Calculated properties

Ni5ZnAl2 (Cmmm, No. 65) | GGA-PBEsol | lowest zone-center optical phonon frequency (negative if imaginary) 125.4 cm⁻¹ | dimensionless electron–phonon coupling λ_el-ph 0.098 | electron mean free path λ (300 K) 19.65 nm
Na2CaHfTe4 (P2/m), at 4 GPa | r²SCAN | lowest zone-center optical phonon frequency (negative if imaginary) 51.54 cm⁻¹
Cs2CuAuBr6 (I4/mmm, No. 139) | MACE-MPA-0 (machine-learned potential) | lowest zone-center optical phonon frequency (negative if imaginary) 18.94 cm⁻¹
InSiS3 (P-31m, No. 162) | vdW-DF3-opt2 | lowest zone-center optical phonon frequency (negative if imaginary) 47.26 cm⁻¹